DFT results

Crystal; Method; Remark; log10 of the free hole concentration p in cm⁻³; Acceptor ionization energy [eV]; Decimal logarithm of the compensation charge density in cm⁻³; Thermodynamic supersaturation [eV]
4H-SiC, doped with 10^18.85 cm⁻³ Al, grown at 1900 °C with anion share 1 and 10^−1 bar of hydrogen; r²SCAN; hydrogen from H2 or its compound with the anion, whichever gives it the lower chemical potential; 18.12; 0.160; 13.02; -1.25